DFT results

PBEsol run on Cs2FeF6 [P-3m1], spins alternating (0001) planes finished: volume = 17.8 Å^3/atom
WC run on B2NP [Pmn2_1, no. 31] (remark: doubtful: the gap is so narrow that the bands may be inverted) finished: me* = 0.68 m_0
rVV10 run on C18H4Cl4N4S4 [P-1, no. 2] finished: calculated minimum direct band gap = 1.232 eV
PBEsol+SOC run on EuNiSnGe2 [I4mm, no. 107] finished: magnetization M = 1.35 Bohr magnetons per atom
MS2 run on NbRe [Cmmm, no. 65] finished: DOS within ~0.2 eV of EF = 0.555 states/eV per atom, average vF = 7.231 10⁵ m/s
r2SCAN run on H4MnO2Cl2 [C2/m, no. 12], -1.5% [001] uniaxial strain (remark: not the ground state; doubtful) finished: me* = 1.93 m_0
MS2 run on Zr3PtNiZnAl3 [P-6] (remark: doubtful: it includes the strain energy of another functional's geometry) finished: heat of formation = -0.75 eV atom⁻¹
PBEsol run on Ca2GeTe4 [P2_1/m, no. 11] finished: DOS within ~0.4 eV of EF = 0.160 states/eV per atom
r2SCAN run on BaSrAg2Sb2 [P-3m1, no. 164] (remark: doubtful: the gap is so narrow that the bands may be inverted) finished: hole eff. mass (directional harmonic avg.) = 0.092 m_0
PET-OMat-S (machine-learned potential) run on Zr3TaGa2 [P-3m1, no. 164] finished: elastic tensor component C44 = 48.61 GPa, Poisson's ratio from the Hill-averaged bulk and shear moduli = 0.316, aggregate compressional wave velocity VP = 4.638 km/s, aggregate shear-wave velocity VS = 2.405 km/s, Debye temperature ΘD from the average sound velocity = 298.5 K
PET-OMat-S (machine-learned potential) run on LiNbRuSi [F-43m, no. 216] finished: volume = 13.8 Å^3/atom
HSE06 run on KNaLiCu3P2 [R3m, no. 160] finished: calculated minimum direct band gap = 1.215 eV, median ħω of optical transitions = 3.307 eV